Simulation summary

DFT-r2SCAN run on an extra La atom in organosilicate glass (SiCOH) with CH2 as a quarter of its bridges, charge +3, mean over cells' lowest sites (remark: the glass is a bond-switching model) finished: Bader effective charge of La, positive for electron loss = 2.31 e, net magnetic moment (spin) = 0 μB